[r2SCAN] YSi2 (P6/mmm), (10-11) surface, 10.4 Å film: vacuum work function = 4.0 eV; vs experiment: YSi2 (phase not stated): work function = 3.26 eV